Computed values

* Hf1 Se4 Ti1, freestanding sheet: HSE06 E_vac − E_CBM 5.09 eV
* Ga1 S1, freestanding sheet, +1% uniaxial strain in its plane, at right angles to a shortest lattice vector, other dimensions held: HSE06@PBE E_vac − E_CBM 3.67 eV